PET-MAD-S 1.6 (machine-learned potential) gives a sheet of WReO₆ (strained +4.8% along both in-plane axes) a minimum optical phonon frequency ω_min at the Γ point (imaginary modes negative) of -232.0 1/cm.
PET-OMat-S (machine-learned potential) gives ordered Cd₀.₅Zn₀.₅O in P3m1, no. 156 ((0001)-plane biaxial strain: +2%) a minimum optical phonon frequency ω_min at the Γ point (imaginary modes negative) of 77.86 1/cm.
PBEsol gives ZnGeN2 in P3m1 (+0.75% biaxial strain in the (0001) plane) a minimum optical phonon frequency ω_min at the Γ point (imaginary modes negative) of 118.7 1/cm.
PBE predicts that SrPbTi₂O₆ in I-42m, no. 121 has a minimum optical phonon frequency ω_min at the Γ point (imaginary modes negative) of -161.2 1/cm.
MACE-MPA-0 (machine-learned potential) gives Ni₂AsBr in P-4m2, no. 115 a minimum optical phonon frequency ω_min at the Γ point (imaginary modes negative) of 80.23 1/cm.
PET-OMat-S (machine-learned potential) predicts that FePdAgIn in F-43m, no. 216 (P = 4 GPa) has a minimum optical phonon frequency ω_min at the Γ point (imaginary modes negative) of 115.2 1/cm.
r²SCAN gives CaGa₂As₂ in R-3m, no. 166 a minimum optical phonon frequency ω_min at the Γ point (imaginary modes negative) of 75.78 1/cm.
LDA predicts that Sb₃As in R-3m, no. 166 has a minimum optical phonon frequency ω_min at the Γ point (imaginary modes negative) of 46.86 1/cm.
PBE+D3(BJ) predicts that AlBN₂ in P-6m2, no. 187 (P = 1.5 GPa) has a minimum optical phonon frequency ω_min at the Γ point (imaginary modes negative) of -129.2 1/cm.
PBEsol predicts that ZrTiN2 in P4/mmm (-2.4% biaxial strain in the (001) plane, other dimensions held) has a minimum optical phonon frequency ω_min at the Γ point (imaginary modes negative) of 237.0 1/cm.
GFN1-xTB (tight binding) predicts that ordered InP₀.₅As₀.₅ in P-4m2, no. 115 ((001)-plane biaxial strain: +3%, cell clamped out of plane) has a minimum optical phonon frequency ω_min at the Γ point (imaginary modes negative) of 50.03 1/cm.
MACE-MPA-0 (machine-learned potential) predicts that lonsdaleite (C) in P6₃/mmc, no. 194 has a minimum optical phonon frequency ω_min at the Γ point (imaginary modes negative) of 565.0 1/cm.
MACE-MPA-0+D3(BJ) (machine-learned potential) gives tetragonal SrTiO₃ ((001)-plane biaxial strain: -3%, cell clamped out of plane) a minimum optical phonon frequency ω_min at the Γ point (imaginary modes negative) of 80.91 1/cm.
PET-OMAD-S (machine-learned potential) gives Ga2BP3 in Cc a minimum optical phonon frequency ω_min at the Γ point (imaginary modes negative) of 94.50 1/cm.
PBE predicts that CSi3 in P-4m2 (at 6 GPa) has a minimum optical phonon frequency ω_min at the Γ point (imaginary modes negative) of 177.8 1/cm.
Tersoff (force field) predicts that Ge₅Si in P3m1, no. 156 ((0001)-plane biaxial strain: +1%) has a minimum optical phonon frequency ω_min at the Γ point (imaginary modes negative) of 92.09 1/cm.
PET-MAD-S 1.6 (machine-learned potential) predicts that TaVS5 in I4mm has a minimum optical phonon frequency ω_min at the Γ point (imaginary modes negative) of -88.41 1/cm.
vdW-DF2 predicts that BCT-ZnO has a minimum optical phonon frequency ω_min at the Γ point (imaginary modes negative) of 51.77 1/cm.
MACE-MPA-0 (machine-learned potential) gives Ge7C in P-43m a minimum optical phonon frequency ω_min at the Γ point (imaginary modes negative) of 84.67 1/cm.
r²SCAN gives CaMg2N2 in P-3m1 a minimum optical phonon frequency ω_min at the Γ point (imaginary modes negative) of 190.6 1/cm.
r²SCAN predicts that TiAl in P-6m2, no. 187 ((11-20)-plane biaxial strain: -1.6%) has a minimum optical phonon frequency ω_min at the Γ point (imaginary modes negative) of 176.8 1/cm.
SevenNet-0 (machine-learned potential) predicts that Li₂CuAs in Fm-3m, no. 225 has a minimum optical phonon frequency ω_min at the Γ point (imaginary modes negative) of 30.43 1/cm.
PET-OMAD-S+D3(BJ) (machine-learned potential) gives InB₇N₈ in Cm, no. 8 a minimum optical phonon frequency ω_min at the Γ point (imaginary modes negative) of 53.55 1/cm.
PBEsol predicts that Sc2In2BN5 in Cm has a minimum optical phonon frequency ω_min at the Γ point (imaginary modes negative) of -313.9 1/cm.